Computed values

rhodium silicide (Pnma, orthorhombic), interstitial Ar, lowest-energy site, Ar kicks out Si and occupies its site, Ar coordinated by 4 Rh and 3 Si, host Si displaced off-lattice / r2SCAN / Bader charge of Ar -0.13 e / Bader volume of Ar 13.9 Å³
MgSiO3 in the amorphous state, one Ar atom, site of lowest insertion energy in one supercell, nearest atom of the unperturbed glass 2.47 Å from its center, tightest contact Ar–O 2.74 Å, thermal motion neglected / r2SCAN+rVV10 (remark: a learned potential made the glass; bonds of the glass change) / Bader charge of Ar -0.02 e / largest displacement of an atom of the glass 1.39 Å / strain energy of the glass 0.21 eV / strain energy that stays once the gas is removed 0.10 eV